Computed values

1. Zn(Me-amd) adsorbed on Cu(111), Me-amd: N,N'-dimethylacetamidinate: rev-vdW-DF2 shortest bond from adsorbate Zn to surface Cu 2.39 Å, shortest bond from adsorbate N to surface Cu 2.05 Å, longest C-N bond length within the adsorbate 1.47 Å, C-C bond length within the adsorbate 1.51 Å, Zn-N bond length within the adsorbate 1.93 Å